Calculated properties

Q: What does a search for surface states (r2SCAN) give for orthorhombic PtGeSe in Pca2$_1$?
A: The theoretical in-gap extent of unoccupied surface states below the bulk CBM is 0.00 eV, the theoretical extent of occupied surface states into the band gap is 0.18 eV and the theoretical part of the energy gap E$_g$ taken up by surface states is 0.18 eV.

Task: estimate the DFT-r2SCAN result for orthorhombic Cd$_4$Se$_3$S in Pmn2$_1$.
Answer: heat of formation -0.77 eV/atom

Q: What does r2SCAN+rVV10 give for orthorhombic Sc$_2$ZnN in Cmcm?
A: The shear modulus μ is 59 GPa and the Young's modulus is 153 GPa.

Q: What does DFT-r2SCAN give for monoclinic Ba$_2$Ir$_3$O$_{10}$ in C2/m?
A: The heat of formation is -1.49 eV/atom.

Task: estimate the DFT-r2SCAN result for Sr2ErBiO6 in P21/c (remark: 4f moments left out).
Answer: net magnetization 0.00 μB/atom

Task: estimate the DFT-r2SCAN result for a F$_{i}$ center in orthorhombic Zr$_4$GaC$_2$ in Cmcm.
Answer: E$_b$ of one added F atom 3.73 eV, ΔV on adding one F atom 7.1 Å^3 and total magnetic moment of the cell with one extra F atom relative to the pristine cell 0.00 μ_B

Q: What does DFT-r2SCAN give for BaAgBi in P63/mmc?
A: The density is 7.46 g/cm³, the formation energy with respect to competing phases is -68 meV/atom and the electronic density of states at the Fermi level N(E$_F$) is 0.01 per eV per atom.

Q: What does DFT-r2SCAN give for monoclinic Al$_5$Sb$_3$Te$_3$ in Cm?
A: The V/N is 30.7 A^3/atom.

Q: What does r2SCAN+rVV10 give for Pr4BBr5 in C2/m?
A: The bulk modulus B$_0$ is 30 GPa.

Task: estimate the DFT-r2SCAN result for the (101) facet of tetragonal TcPdAl$_2$ in P4/mmm.
Answer: WF 4.44 eV

Q: What does DFT-r2SCAN give for the (11-23) facet of rhombohedral Zr$_2$Zn$_3$Al in R-3m?
A: The surface energy σ is 1.75 J m-2.

Task: estimate the DFT-r2SCAN result for the (110) facet of tetragonal LiBS$_2$ in I-42d.
Answer: valence band maximum below the vacuum level 5.97 eV